Relaxed structures from a DFT study of these cases:
- an O vacancy with added 2 H near the interface of amorphous Al2O3 on β-Ga2O3(-201)
- an O vacancy near the interface of amorphous Al2O3 on β-Ga2O3(-201)

They can include metastable forms and reference structures, such as a clean host or a free molecule. Learned potentials proposed many of the starting structures, and made any amorphous part.

A periodic cell (Al48Ga60H2O161, charge +3, net moment 1 μB), relaxed in HSE06:
271
Lattice="10.5862 0 0 0.3246 10.5813 0 0 0 25.3893" pbc="T T T"
Ga 5.923 8.686 0.144
Al 0.424 9.876 0.074
Ga 3.622 6.691 0.232
Ga 7.736 0.165 0.307
Ga 9.9 2.126 0.573
Ga 1.706 4.232 0.583
O 3.38 4.86 0.821
O 5.394 6.965 0.784
O 0.367 5.479 1.049
O 7.572 9.113 1
O 6.736 1.62 1.077
O 1.018 2.618 1.086
O 4.732 9.991 1.095
O 9.513 0.409 1.163
O 6.115 4.132 1.232
O 8.363 6.16 1.168
O 3.871 1.907 1.299
O 8.796 3.443 1.274
O 2.554 7.712 1.298
O 10.453 8.482 1.312
O 1.787 10.419 1.341
Ga 6.381 5.954 2.076
Ga 4.303 3.812 2.188
Ga 8.649 8.074 2.192
Ga 3.172 9.273 2.19
Ga 2.06 1.594 2.313
Ga 1.014 7.227 2.322
Ga 4.955 0.807 2.509
Ga 7.275 2.937 2.487
Ga 9.356 4.997 2.508
Ga 10.82 10.104 2.684
O 7.084 7.407 3.136
O 2.715 3.249 3.159
O 4.899 5.355 3.179
O 3.255 0.381 3.345
O 5.505 2.526 3.325
O 9.877 6.737 3.269
O 7.661 4.643 3.354
O 2.059 6.03 3.419
O 4.272 8.203 3.405
O 1.457 8.838 3.444
O 9.215 9.472 3.442
O 0.565 1.105 3.466
O 8.334 1.773 3.53
O 10.509 3.919 3.517
O 6.449 10.279 3.45
Ga 3.745 6.535 4.016
Ga 5.959 8.571 4.038
Ga 1.618 4.384 4.114
Ga 7.768 0.135 4.164
Ga 9.98 2.291 4.198
Ga 3.181 0.51 5.238
Ga 5.379 2.646 5.227
Ga 7.557 4.766 5.236
Ga 9.749 6.879 5.172
Ga 1.371 8.947 5.31
O 4.907 0.941 5.681
O 7.09 3.062 5.714
O 9.276 5.185 5.699
O 0.859 7.255 5.732
O 3.072 9.404 5.749
O 4.215 3.838 5.941
O 6.405 5.962 5.947
O 3.657 6.608 5.89
O 5.864 8.716 5.897
O 7.681 0.266 5.99
O 2.041 1.72 5.973
O 9.859 2.393 6.016
O 1.48 4.483 5.952
O 8.603 8.058 5.953
O 10.783 10.173 5.987
Ga 0.491 1.137 7.021
Ga 8.096 2.031 7.042
Ga 2.67 3.255 6.999
Ga 10.276 4.146 7.026
Ga 4.848 5.38 6.959
Ga 1.888 6.233 7
Ga 7.049 7.489 6.971
Ga 4.092 8.348 6.984
Ga 9.225 9.591 7.003
Ga 6.254 10.483 6.993
O 9.307 0.777 8.014
O 6.526 1.457 7.986
O 0.908 2.899 8.009
O 8.708 3.584 8.005
O 3.101 5.018 7.996
O 0.329 5.669 8.004
O 5.279 7.126 7.982
O 2.511 7.786 7.961
O 7.458 9.233 7.993
O 4.702 9.906 7.963
O 1.545 0.053 8.215
O 3.724 2.179 8.198
O 5.894 4.312 8.201
O 8.086 6.419 8.21
O 10.273 8.518 8.217
Ga 3.233 0.506 8.78
Ga 5.394 2.649 8.802
Ga 7.564 4.769 8.82
Ga 9.768 6.854 8.813
Ga 1.375 8.961 8.797
Ga 9.214 0.887 9.881
Ga 0.804 3.022 9.879
Ga 2.997 5.131 9.877
Ga 5.191 7.232 9.861
Ga 7.368 9.34 9.867
O 0.326 1.332 10.414
O 2.51 3.444 10.404
O 4.694 5.562 10.43
O 6.881 7.662 10.427
O 9.058 9.784 10.42
O 3.136 0.619 10.632
O 8.058 2.089 10.645
O 10.232 4.217 10.643
O 4.022 8.418 10.621
O 1.274 9.072 10.649
O 6.207 10.547 10.619
O 5.309 2.753 10.658
O 7.485 4.876 10.681
O 1.843 6.317 10.669
O 9.68 6.969 10.673
Ga 1.372 0.259 11.644
Ga 6.496 1.509 11.639
Ga 4.655 9.962 11.617
Ga 3.546 2.394 11.671
Ga 8.681 3.64 11.66
Ga 5.713 4.511 11.718
Ga 0.276 5.743 11.688
Ga 7.907 6.608 11.726
Ga 2.474 7.849 11.663
Ga 10.102 8.713 11.679
O 2 1.791 12.646
O 10.722 10.268 12.635
O 4.749 1.155 12.71
O 6.944 3.279 12.74
O 4.141 3.94 12.667
O 6.337 6.049 12.71
O 8.538 8.157 12.668
O 2.906 9.596 12.679
O 9.723 2.572 12.849
O 9.131 5.387 12.79
O 0.703 7.512 12.784
O 5.679 8.901 12.848
O 7.527 0.437 12.853
O 1.312 4.663 12.864
O 3.475 6.824 12.952
Ga 9.233 0.888 13.325
Ga 0.835 2.986 13.387
Ga 7.37 9.334 13.389
Ga 2.981 5.131 13.457
Ga 5.171 7.251 13.457
Al 2.841 9.708 14.442
Al 4.695 1.204 14.497
Al 6.901 3.356 14.527
Al 9.165 5.45 14.609
Al 0.597 7.606 14.587
O 6.319 1.732 15.013
O 4.496 10.158 14.997
O 8.553 3.827 15.123
O 0.213 5.945 15.129
O 1.335 0.205 15.166
O 9.113 0.958 15.179
O 0.76 2.873 15.221
O 5.683 4.496 15.218
O 2.205 8.206 15.151
O 7.279 9.475 15.243
O 2.898 5.023 15.269
O 8.043 6.64 15.328
O 5.364 7.35 15.306
O 3.559 2.293 15.352
O 10.025 8.717 15.39
Al 6.452 6.039 15.904
Al 7.389 0.622 16.013
Al 1.905 1.693 15.978
Al 4.08 3.881 16.093
Al 10.542 10.311 16.15
Al 9.684 2.683 16.21
Al 5.61 9.013 16.157
Al 1.385 5.134 16.437
Al 8.495 8.253 16.398
Al 2.39 8.273 16.937
O 0.127 1.325 17.128
O 7.963 2.13 17.142
O 5.784 0.088 17.202
O 10.502 4.133 17.185
O 8.77 10.134 17.196
O 6.772 8.039 17.324
O 3.998 9.027 17.266
O 2.664 4.157 17.436
O 6.928 5.214 17.389
O 1.54 6.761 17.356
O 2.66 1.013 17.529
O 1.081 9.399 17.457
O 5.098 3.489 17.687
O 9.316 7.167 17.703
Al 4.144 0.118 17.91
Al 6.965 3.385 18.072
Al 1.147 0.384 18.221
Al 8.197 5.931 18.345
Al 7.599 0.508 18.586
Al 0.327 7.427 18.638
Al 3.813 4.105 18.723
Al 10.213 4.109 18.899
O 8.459 4.236 18.977
Al 6.606 8.255 19.076
O 6.602 1.933 19.239
O 10.677 5.755 19.545
O 4.348 0.437 19.678
O 4.167 5.536 19.699
O 7.444 6.792 19.708
O 2.092 7.901 19.652
O 4.917 8.324 19.725
O 7.554 9.627 19.658
O 1.08 0.192 19.904
O 8.963 0.91 19.89
O 0.439 2.899 19.907
O 10.269 8.614 19.884
O 3.478 2.955 20.042
Al 3.599 7.158 20.117
Al 5.171 2.06 20.306
H 8.376 1.508 20.382
Al 1.927 3.118 20.844
Al 1.214 9.09 20.803
Al 8.98 9.492 20.846
Al 4.389 9.698 20.79
Al 10.598 1.3 20.882
O 5.812 3.702 21.079
Al 0.265 5.84 21.28
Al 4.984 5.279 21.376
Al 7.907 6.473 21.37
O 1.601 4.692 21.695
O 9.149 5.206 21.794
O 4.054 6.855 21.821
O 2.874 9.458 21.759
O 10.565 10.249 21.828
O 8.592 7.998 21.917
O 5.353 1.453 22.01
O 1.52 1.859 21.981
O 0.826 7.339 21.994
O 6.367 6.212 22.127
O 5.512 9.312 22.088
O 9.401 2.173 22.234
O 8.123 10.531 22.285
Al 6.135 0.05 22.742
Al 5.504 3.091 22.8
Al 8.748 3.709 22.784
O 4.199 4.385 22.787
Al 5.43 7.648 22.837
Al 9.32 0.527 23.129
Al 2.584 4.822 23.188
O 7.177 3.52 23.628
Al 3.063 9.442 23.55
Al 1.669 1.748 23.716
Al 0.946 7.402 23.718
Al 8.57 8.267 23.67
O 6.865 7.994 23.994
O 2.983 0.567 24.129
H 10.708 4.033 24.053
O 1.792 3.515 24.155
O 9.763 4.26 24.228
O 2.175 6.199 24.219
O 9.831 7.054 24.234
O 4.231 8.207 24.195
O 1.478 8.985 24.245
O 0.141 1.052 24.36
O 5.071 2.484 24.45
O 9.392 9.716 24.356
O 6.202 10.573 24.504
Al 4.421 0.96 25.193
Al 6.518 3.034 25.277
Al 9.563 5.731 25.346

A periodic cell (Al48Ga60H2O161, charge +2), relaxed in HSE06:
271
Lattice="10.5862 0 0 0.3246 10.5813 0 0 0 25.3893" pbc="T T T"
Al 0.429 9.91 0.043
Ga 5.938 8.7 0.125
Ga 7.738 0.193 0.339
Ga 3.636 6.665 0.259
Ga 9.91 2.246 0.352
Ga 1.666 4.253 0.48
O 5.418 6.96 0.757
O 8.399 3.179 0.934
O 3.337 4.882 0.861
O 7.599 9.099 0.969
O 9.513 0.502 1.099
O 0.929 2.707 1.121
O 0.395 5.544 1.094
O 4.742 9.981 1.094
O 6.552 1.438 1.222
O 6.067 4.114 1.242
O 8.4 6.057 1.168
O 3.836 1.937 1.25
O 2.583 7.743 1.283
O 10.456 8.53 1.32
O 1.79 10.461 1.318
Ga 6.375 5.931 2.056
Ga 2.06 1.63 2.249
Ga 4.284 3.807 2.153
Ga 8.661 8.146 2.207
Ga 3.191 9.315 2.179
Ga 1.034 7.262 2.278
Ga 5.021 0.811 2.436
Ga 7.209 2.904 2.492
Ga 9.351 5.175 2.599
Ga 10.821 10.172 2.629
O 7.098 7.403 3.11
O 2.706 3.252 3.165
O 4.894 5.363 3.177
O 3.28 0.407 3.305
O 5.472 2.542 3.347
O 7.682 4.62 3.335
O 9.87 6.845 3.307
O 2.039 6.072 3.43
O 4.274 8.209 3.405
O 1.46 8.886 3.415
O 9.224 9.543 3.424
O 0.58 1.141 3.459
O 8.324 1.804 3.529
O 10.463 3.961 3.457
O 6.442 10.272 3.488
Ga 3.74 6.544 4.005
Ga 5.963 8.563 4.033
Ga 1.599 4.404 4.066
Ga 7.755 0.167 4.167
Ga 9.977 2.318 4.162
Ga 3.183 0.533 5.184
Ga 5.36 2.662 5.225
Ga 7.548 4.777 5.223
Ga 9.749 6.928 5.212
Ga 1.369 8.987 5.271
O 4.893 0.962 5.699
O 7.075 3.083 5.715
O 9.27 5.216 5.67
O 0.861 7.301 5.738
O 3.067 9.436 5.737
O 4.209 3.86 5.947
O 1.463 4.499 5.917
O 6.403 5.979 5.938
O 3.65 6.625 5.886
O 5.853 8.722 5.899
O 7.675 0.295 5.994
O 2.047 1.731 5.963
O 9.858 2.421 5.988
O 8.585 8.099 5.955
O 10.776 10.195 5.981
Ga 0.493 1.156 6.997
Ga 8.088 2.052 7.032
Ga 2.662 3.27 6.979
Ga 10.277 4.164 6.997
Ga 4.842 5.399 6.954
Ga 1.89 6.256 6.983
Ga 7.034 7.513 6.974
Ga 4.084 8.372 6.968
Ga 9.218 9.624 7.007
Ga 6.242 10.506 6.994
O 9.304 0.804 8.006
O 6.522 1.479 7.989
O 0.902 2.92 7.993
O 8.706 3.61 7.983
O 3.084 5.035 7.987
O 0.32 5.693 7.976
O 5.271 7.139 7.978
O 2.511 7.805 7.958
O 7.446 9.257 7.994
O 4.697 9.918 7.968
O 1.536 0.075 8.208
O 3.714 2.201 8.196
O 5.888 4.332 8.199
O 8.083 6.436 8.198
O 10.265 8.537 8.21
Ga 3.226 0.525 8.773
Ga 5.384 2.668 8.8
Ga 7.562 4.785 8.812
Ga 9.764 6.871 8.806
Ga 1.369 8.98 8.785
Ga 9.203 0.904 9.876
Ga 0.797 3.036 9.866
Ga 2.986 5.143 9.87
Ga 5.179 7.246 9.857
Ga 7.354 9.358 9.868
O 0.318 1.346 10.4
O 2.501 3.457 10.398
O 4.683 5.574 10.422
O 6.874 7.673 10.414
O 9.049 9.798 10.408
O 3.127 0.632 10.627
O 8.045 2.105 10.635
O 10.222 4.23 10.631
O 4.013 8.43 10.62
O 1.26 9.084 10.637
O 6.193 10.565 10.616
O 5.299 2.767 10.656
O 7.479 4.888 10.672
O 1.833 6.328 10.665
O 9.672 6.981 10.663
Ga 1.358 0.272 11.636
Ga 6.487 1.521 11.644
Ga 4.646 9.976 11.622
Ga 3.536 2.404 11.672
Ga 8.674 3.648 11.657
Ga 5.702 4.522 11.715
Ga 0.265 5.754 11.685
Ga 7.896 6.621 11.719
Ga 2.462 7.862 11.659
Ga 10.09 8.728 11.673
O 1.986 1.803 12.636
O 10.706 10.283 12.624
O 4.74 1.165 12.715
O 6.935 3.287 12.735
O 4.128 3.954 12.659
O 6.325 6.061 12.7
O 8.528 8.169 12.657
O 2.882 9.602 12.664
O 7.523 0.443 12.841
O 9.717 2.575 12.839
O 9.123 5.4 12.778
O 0.687 7.522 12.78
O 5.684 8.905 12.832
O 1.301 4.669 12.857
O 3.466 6.835 12.949
Ga 9.222 0.896 13.347
Ga 0.825 2.992 13.393
Ga 7.367 9.346 13.402
Ga 2.969 5.143 13.456
Ga 5.163 7.264 13.458
Al 2.809 9.709 14.431
Al 4.686 1.188 14.515
Al 6.898 3.352 14.528
Al 9.156 5.457 14.601
Al 0.575 7.612 14.59
O 4.465 10.132 14.945
O 6.314 1.735 15.013
O 8.55 3.839 15.098
O 0.203 5.947 15.122
O 2.179 8.208 15.145
O 1.31 0.208 15.156
O 9.101 0.962 15.189
O 0.751 2.881 15.224
O 5.678 4.497 15.209
O 7.283 9.463 15.248
O 2.89 5.018 15.265
O 8.037 6.639 15.33
O 5.359 7.35 15.305
O 3.542 2.28 15.356
O 10.007 8.72 15.401
Al 6.446 6.038 15.902
Al 1.876 1.683 16
Al 7.332 0.628 16.095
Al 4.076 3.868 16.085
Al 9.668 2.69 16.213
Al 5.584 9.025 16.151
Al 10.517 10.323 16.166
Al 1.377 5.126 16.437
Al 8.478 8.264 16.407
Al 2.364 8.281 16.935
O 5.678 0.084 17.072
O 0.133 1.333 17.129
O 8.007 2.192 17.117
O 10.502 4.14 17.192
O 8.755 10.166 17.22
O 6.781 8.04 17.329
O 3.969 9.015 17.251
O 2.669 4.149 17.43
O 6.916 5.214 17.391
O 1.53 6.759 17.35
O 2.633 1.003 17.54
O 1.059 9.405 17.462
O 5.11 3.472 17.669
O 9.308 7.165 17.728
Al 4.12 0.109 17.901
Al 6.986 3.377 18.075
Al 1.115 0.378 18.262
Al 8.179 5.932 18.341
Al 3.825 4.069 18.709
Al 0.341 7.391 18.654
Al 7.841 0.56 18.766
Al 10.229 4.098 18.915
O 8.475 4.266 18.991
Al 6.666 8.285 19.08
O 6.656 1.909 19.191
O 10.745 5.729 19.565
O 4.394 0.438 19.662
O 4.198 5.51 19.676
O 7.433 6.768 19.747
O 2.181 7.869 19.666
O 4.969 8.357 19.676
O 7.603 9.625 19.671
O 1.214 0.156 19.942
O 9.18 0.664 19.878
O 0.472 2.879 19.895
O 10.354 8.544 19.914
O 3.528 2.931 20.035
Al 3.708 7.163 20.073
Al 5.246 2.029 20.282
Al 1.967 3.049 20.829
Al 1.293 9.068 20.82
Al 9.097 9.58 20.796
Al 4.44 9.706 20.777
Al 10.571 1.253 20.861
O 5.864 3.672 21.028
Al 5.025 5.203 21.31
Al 0.428 5.799 21.294
Al 8.135 6.449 21.323
O 1.748 4.641 21.694
O 4.353 6.851 21.745
O 9.331 5.19 21.84
O 2.965 9.409 21.78
O 8.671 7.989 21.902
O 10.665 10.196 21.879
O 5.432 1.451 22
O 1.571 1.819 21.974
O 0.954 7.3 22.016
O 5.605 9.313 22.043
O 6.609 5.998 22.221
O 9.482 2.139 22.276
O 8.188 10.481 22.302
Al 6.209 0.047 22.732
Al 5.641 3.079 22.796
O 4.343 4.41 22.807
Al 8.991 3.701 22.905
H 6.835 5.358 22.938
Al 5.481 7.726 22.868
Al 9.36 0.5 23.127
Al 2.686 4.728 23.221
O 7.267 3.723 23.557
Al 3.096 9.451 23.57
Al 1.734 1.73 23.696
Al 0.995 7.368 23.743
Al 8.642 8.257 23.65
O 6.92 7.931 23.973
O 3.06 0.565 24.122
O 2.079 3.399 24.2
O 2.244 6.147 24.213
O 9.874 7.004 24.236
O 4.275 8.213 24.173
O 1.526 8.962 24.269
O 0.19 1.059 24.358
O 9.845 4.114 24.411
O 9.461 9.677 24.355
H 8.118 1.386 24.521
O 5.343 2.45 24.455
O 6.205 10.49 24.483
Al 4.518 1.001 25.18
Al 6.79 3.07 25.314
Al 9.611 5.628 25.312
